We ran rMGGAC on Li$_{2}$CsP (R-3m, #166) and found that its CBM effective mass is 0.37 m₀. We ran r2SCAN on Sc2ZrGaC (P4/mmm) and found that its c-axis resistivity–mean free path product is 16.32 10⁻¹⁶ Ω m². When AuKO$_{2}$ (Cmcm, #63) is calculated with HSE06, the calculated density is 5.640 g/cm³, the mean nearest-neighbour distance is 2.165 Å, the a is 4.407 Å, the lattice constant b is 12.00 Å, the cell parameter along the c axis is 5.971 Å and the average K-site bond length (6 nearest neighbors) is 2.818 Å. Experimentally, AuKO2 (Pmmm) has a density of 7.06 g/cm³ (X-ray powder diffraction). When rutile SnO$_{2}$ (uniaxial [110] strain of +1.6%, laterally clamped) is calculated with r2SCAN, the strain-induced change in total energy is 3.880 meV/atom and the longitudinal stress in uniaxial tension (+) or compression (−) is 6.280 GPa. We ran rVV10 on V$_{3}$S$_{5}$Se (P3m1, #156) (in the unit cell of Mo$_{3}$S$_{5}$Se) and found that its electronic density of states near the Fermi level (within about 0.2 eV) is 0.432 states/eV per atom, its spin polarization P close to the Fermi level is -64.25 % and its highest spin magnetic moment among all atomic sites is 0.830 μ_B. We ran PET-OMat-S+D3(BJ) (machine-learned potential) on BeMg$_{3}$Se$_{2}$Te$_{2}$ (R3m, #160) and found that its lowest zone-centre optic mode frequency (negative when imaginary) is 34.41 1/cm. When Ti2Pd2Cu2InAl (P-4m2) is calculated with r2SCAN, the calculated bandgap energy is 0.0 eV. We ran r2SCAN on Ru$_{2}$YGeSi (Fmm2, #42) and found that its V/N is 17 Å³/atom. When Ti4AuSiC2 (P-6m2) is calculated with PBEsol+DMFT, the largest paramagnetic-state d-shell local moment at long times is 0.118 μ_B, the maximum short-time (τ = 0) d-shell moment is 1.566 μ_B and the quasiparticle mass enhancement is 1.101. When Sr6Cu2AuBi3 (Immm) is calculated with BEEF-vdW, the V/N is 33 Å³/atom. We ran HSE06 on CuRh (Pm-3m, #221) and found that its formation energy from the elements is 0.1 eV atom⁻¹. We ran GFN1-xTB (tight binding) on Al$_{5}$InPAs$_{5}$ (Pmm2, #25) (at 2 gigapascals) and found that its V/N is 22 Å³/atom.